formula  symmetry  system  method  N(E) within ~0.4 eV of E_F [states/eV per atom]
Ti2Rh5Si  Pbam  Ta dopant on a Ti site, 25% Ta  DFT (PBEsol)  0.343